Simulation summary

| compound | space group | system | functional | remark | formation energy E$_f$ [eV] |
|---|---|---|---|---|---|
| PbZnS$_2$ | P3m1, trigonal | neutral missing lead atom (V$_{Pb}$) (3-fold site), 32-atom cell, from the pure elements | PET-OMat-S+D3(BJ) (machine-learned potential) | - | 3.14 |
| AgCu$_2$VSe$_4$ | P-42m, tetragonal | neutral silver on the copper site (Ag$_{Cu}$), 32-atom cell, from the pure elements | SevenNet-0 (machine-learned potential) | - | 0.47 |
| USAs | P4/nmm, tetragonal | neutral missing sulfur atom (V$_{S}$), 24-atom cell, from the pure elements | PET-OMat-S (machine-learned potential) | - | 4.24 |
| HfFeB4 | Cmmm | neutral B vacancy (site 3 of 3), 24-atom cell, from the pure elements | DFT (r2SCAN) | - | 2.07 |
| Zr$_4$AuIn$_3$ | P4/mmm, tetragonal | neutral gold on the indium site (Au$_{In}$) (site 1 of 2), 32-atom cell, from the pure elements | rev-vdW-DF2 | doubtful: it includes the strain energy of another functional's geometry | -0.40 |
| Ba$_3$Ir$_4$In$_4$ | I-42m, tetragonal | neutral iridium on the indium site (Ir$_{In}$), 33-atom cell, from the pure elements | DFT (r2SCAN) | - | 1.01 |
| MgCd$_2$Zn$_3$S$_6$ | P3m1, trigonal | neutral magnesium on the zinc site (Mg$_{Zn}$) (site 2 of 3), 48-atom cell, from the pure elements | AM05 | doubtful: it includes the strain energy of another functional's geometry | -1.32 |
| Y$_4$Sc$_3$InN$_8$ | P2/m, monoclinic | neutral missing scandium atom (V$_{Sc}$) (site 1 of 2), 32-atom cell, from the pure elements | PET-OMat-S (machine-learned potential) | - | 9.30 |
| RhPtPdSn | Pmmm, orthorhombic | neutral platinum on the rhodium site (Pt$_{Rh}$), 32-atom cell, from the pure elements | DFT (r2SCAN) | - | -0.29 |
| SrCaTi$_2$O$_6$ | I-42m, tetragonal | neutral strontium on the calcium site (Sr$_{Ca}$), 40-atom cell, from the pure elements | DFT (LDA) | doubtful: it includes the strain energy of another functional's geometry | -0.33 |
| ScV$_3$B$_8$ | P6/mmm, hexagonal | neutral missing boron atom (Va$_{B}$) (site 1 of 2), 48-atom cell, from the pure elements | DFT (PBEsol) | - | 2.62 |
| Ga$_2$TeSe | P-6m2, hexagonal | neutral missing selenium atom (V$_{Se}$), 32-atom cell, from the pure elements | PET-OMat-S+D3(BJ) (machine-learned potential) | doubtful: the cell, or its vacuum, may be too small for this result | 3.07 |
| Bi5SbS4Te5 | P1 | neutral Bi vacancy (site 2 of 5), 30-atom cell, from the pure elements | r²SCAN+D3(BJ) | doubtful | 1.89 |
| Cd4HgZnTe6 | R3 | neutral Te interstitial, 24-atom cell, from the pure elements | r²SCAN-L | doubtful: it includes the strain energy of another functional's geometry | 1.64 |
| In$_9$SnBi$_2$ | P4/mmm, tetragonal | neutral indium on the bismuth site (In$_{Bi}$), 24-atom cell, from the pure elements | PET-OMAD-S (machine-learned potential) | - | 0.08 |
| Ca2Pd2Cu | Immm | neutral Pd vacancy, 30-atom cell, from the pure elements | MS-PBEl | doubtful: it includes the strain energy of another functional's geometry | 1.72 |